First-principles data

Calculations on Ba8HSb5 [No. 82] with r²SCAN+rVV10 yield a volume of 40 Å³/atom.
With DFT-HSE06, we obtain for C10H6Ag2N10O6 [No. 15] a theoretical band-gap energy of 1.9 eV.
With DFT-r2SCAN, we obtain for La7Pd5In6Ge3 [P-6] a partial DOS of Ge 4p states at EF per eV and Ge atom of 0.21.
With r²SCAN+rVV10, we obtain for C6H24B2CrN2 [No. 15] a ratio of bulk modulus to shear modulus of 1.90, a speed of longitudinal sound waves of 3.96 km s⁻¹, a transverse sound velocity of 2.20 km s⁻¹, an average acoustic velocity of 2.45 km s⁻¹, a Debye temp. of 366 K and a minimum lattice thermal conductivity κ_min of 1.2 W m-1 K-1.